DFT results

## rhombohedral SrPtAl₂ (space group R-3m)
rev-vdW-DF2 results
density of states within about 0.2 eV of the Fermi level: 0.707 states/eV per atom
mean Fermi velocity: 4.139 10⁵ m/s

## tetragonal ordered IrIn₀.₅Ga₀.₅ (space group P4/mmm)
WC results
density of states within about 0.2 eV of the Fermi level: 0.320 states/eV per atom
mean Fermi velocity: 7.740 10⁵ m/s

## tetragonal Ir₃Li (space group P4/mmm), on the lattice of Ir3Zn
vdW-DF-cx results
remark: doubtful
density of states within about 0.2 eV of the Fermi level: 0.706 states/eV per atom

## cubic Ba₂YPdO₆ (space group Fm-3m)
rev-vdW-DF2 results
density of states within about 0.2 eV of the Fermi level: 0.883 states/eV per atom

## rhombohedral Zr₃V₃N₄ (space group R32)
DFT-HSE06 results
density of states within about 0.2 eV of the Fermi level: 0.460 states/eV per atom

## orthorhombic ordered Zr₀.₂₅Ti₀.₇₅N (space group Pmmm)
DFT-r2SCAN results
density of states within about 0.2 eV of the Fermi level: 0.389 states/eV per atom

## tetragonal YOs₂P₂ (space group I4/mmm)
DFT-HSE06 results
density of states within about 0.2 eV of the Fermi level: 0.200 states/eV per atom

## rhombohedral ordered Ti₀.₂Hf₀.₈ (space group R-3m)
PBEsol+SOC results
remark: doubtful
density of states within about 0.2 eV of the Fermi level: 1.989 states/eV per atom
largest spin moment on one atom: 0.004 μB

## hexagonal HfNiC (space group P-62m)
DFT-HSE06 results
remark: doubtful: the average over energy may be far from the value at the Fermi level itself, and can even change the other way
density of states within about 0.2 eV of the Fermi level: 0.091 states/eV per atom

## SrAl2SnSi (space group I4mm)
DFT-HSE06 results
remark: doubtful: it relaxed to a cell whose proportions differ from the given one's by over 8%
density of states within about 0.2 eV of the Fermi level: 0.205 states/eV per atom

## orthorhombic NbAuAg (space group Cmme)
DFT-r2SCAN results
density of states within about 0.2 eV of the Fermi level: 0.361 states/eV per atom

## Cu4Ni (space group C2/m), on the lattice of Cu4Al
rev-vdW-DF2 results
density of states within about 0.2 eV of the Fermi level: 0.448 states/eV per atom